Calculated properties

Within hybrid DFT (HSE06), Pd4CaP2 (P4_2/mnm) (remark: doubtful: it relaxed to a cell whose proportions differ from the given one's by over 8%) is found to have a density of states within about 0.4 eV of the Fermi level of 0.373 states/eV per atom.
NiSiP2 (P3m1) was studied in DFT-PBEsol, where its density of states within about 0.4 eV of the Fermi level equals 0.366 states/eV per atom.
Within AM05, a neutral La-on-Sr antisite in SrLaTi2O6 (I-42m) (40-atom cell) is found to have a density of states within about 0.4 eV of the Fermi level of 0.324 states/eV per atom.
Zn4AuIn3Ni8 (Immm) was studied in EV93, where its density of states within about 0.4 eV of the Fermi level equals 0.471 states/eV per atom.
Within DFT-PBEsol, the neutral C interstitial in Ti5Si3 (I4/mcm) (supercell of 32 atoms) is found to have a density of states within about 0.4 eV of the Fermi level of 0.922 states/eV per atom.
A neutral vacancy on the Mg sublattice (12-fold site) in Zn4LaMg8 (I4/mmm) (supercell of 52 atoms) was studied in DFT (r2SCAN), where its density of states within about 0.4 eV of the Fermi level equals 0.383 states/eV per atom.
Zr2ScP (Cmcm) was studied in MS-PBEl, where its density of states within about 0.4 eV of the Fermi level equals 0.856 states/eV per atom.
Pd5ScTe (P4/mmm) was studied in optB88-vdW, where its density of states within about 0.4 eV of the Fermi level equals 0.390 states/eV per atom.
Within r²SCAN+SOC, a substitutional Ga impurity at the Pt site in Cu4PtLa (F-43m) (1 in every 4 substituted) is found to have a density of states within about 0.4 eV of the Fermi level of 0.427 states/eV per atom.
Within r²SCAN+SOC, Pt2SnTiSe8 (P3m1) is found to have a density of states within about 0.4 eV of the Fermi level of 0.193 states/eV per atom.
Cu2AuSiS4 (I-42m) was studied in r²SCAN+SOC (remark: doubtful: the average over energy may be far from the value at the Fermi level itself, and can even change the other way), where its density of states within about 0.4 eV of the Fermi level equals 0.495 states/eV per atom.
Ta on a lattice site in rhombohedral Bi (R-3m) (1 in every 32 substituted) was studied in rev-vdW-DF2 (remark: doubtful), where its density of states within about 0.4 eV of the Fermi level equals 0.436 states/eV per atom.
Within r²SCAN+rVV10, Ni3Zr2 (Cmce) is found to have a density of states within about 0.4 eV of the Fermi level of 0.942 states/eV per atom.
Sn substituting for Al in ScAgZnAl (F-43m) (1 in 8) was studied in vdW-DF3-opt1, where its density of states within about 0.4 eV of the Fermi level equals 0.345 states/eV per atom.
Within r²SCAN-L, a substitutional Ge impurity at the C site in Rh6Mg2C (Fm-3m) (1 in every 4 substituted) is found to have a density of states within about 0.4 eV of the Fermi level of 0.861 states/eV per atom.
Pt4S2Se3Te3 (Pm) was studied in HSE06+D3(BJ), where its density of states within about 0.4 eV of the Fermi level equals 0.203 states/eV per atom.
Within rev-vdW-DF2, a neutral vacancy on the S sublattice (site 4 of 8) in V2WTaS8 (P3m1) (supercell of 36 atoms) is found to have a density of states within about 0.4 eV of the Fermi level of 0.466 states/eV per atom, a spin polarisation near the Fermi level of -12.61 %, a net spin moment of the cell of 4.834 μB and a largest spin moment on one atom of 0.764 μB.
PtLa8As3Te4 (R-3m) was studied in r²SCAN+SOC, where its density of states within about 0.4 eV of the Fermi level equals 0.587 states/eV per atom.
Within HISS, a substitutional Fe impurity at the Cr site in Cr2La2C3 (C2/m) (1 in every 8 substituted) is found to have a density of states within about 0.4 eV of the Fermi level of 0.381 states/eV per atom.
Within optB88-vdW, a substitutional La impurity at the Ti site in L12 Ir3Ti (1 in every 8 substituted) is found to have a density of states within about 0.4 eV of the Fermi level of 0.777 states/eV per atom.
GaPd5Y (P4/mmm) was studied in r²SCAN+D3(BJ), where its density of states within about 0.4 eV of the Fermi level equals 0.359 states/eV per atom.
Within DFT (r2SCAN), a substitutional Si impurity at the Ga site in Al2GaC (P6_3/mmc) (5.56% Si substitution) is found to have a density of states within about 0.4 eV of the Fermi level of 0.207 states/eV per atom.
A substitutional Fe impurity at the Cu site (site 1 of 2) in InCu6Ag (P-6m2) (1 in every 18 substituted) was studied in DFT (r2SCAN), where its density of states within about 0.4 eV of the Fermi level equals 0.305 states/eV per atom, its spin polarisation near the Fermi level equals -17.85 %, its net spin moment of the cell equals 3.176 μB and its largest spin moment on one atom equals 3.061 μB.
CoIr2Ta (Ama2) was studied in DFT-PBEsol, where its density of states within about 0.4 eV of the Fermi level equals 0.658 states/eV per atom.
A neutral Mg-on-Cu antisite in MgCu2In (P63/mmc) (32-atom cell) was studied in r²SCAN+SOC, where its density of states within about 0.4 eV of the Fermi level equals 0.270 states/eV per atom.
Within HISS, Zn2Al13Ga9Sr6 (P1) (dopants close together) is found to have a density of states within about 0.4 eV of the Fermi level of 0.190 states/eV per atom.
Within hybrid DFT (HSE06), a substitutional Ru impurity at the Al site (next to 8 Al and 3 Mn) in gamma2-Al8Mn5 (1 in every 16 substituted) is found to have a density of states within about 0.4 eV of the Fermi level of 0.376 states/eV per atom, a spin polarisation near the Fermi level of -28.33 %, a net spin moment of the cell of 36.28 μB and a largest spin moment on one atom of 4.137 μB.
A substitutional Se impurity at the B site in InNiRh2B (P2/m) (1 in every 6 substituted) was studied in DFT-PBEsol, where its density of states within about 0.4 eV of the Fermi level equals 0.501 states/eV per atom.
Within r²SCAN+SOC, a substitutional Al impurity at the As site in PtLaAs (P6_3/mmc) (1 in every 12 substituted) is found to have a density of states within about 0.4 eV of the Fermi level of 0.309 states/eV per atom.
Within r²SCAN-L, a neutral native Sn interstitial in Sn2FeZr6 (P-62m) (supercell of 27 atoms) is found to have a density of states within about 0.4 eV of the Fermi level of 0.873 states/eV per atom.
Within vdW-DF3-opt1, T′-CuLa2O4 (remark: doubtful: a missing or small moment may come from starting with too little spin, or none) is found to have a density of states within about 0.4 eV of the Fermi level of 0.263 states/eV per atom.
A neutral vacancy on the Mo sublattice (site 1 of 2) in Mo2Nb2Ta3P7 (P3m1) (supercell of 42 atoms) was studied in r²SCAN+SOC, where its density of states within about 0.4 eV of the Fermi level equals 0.325 states/eV per atom.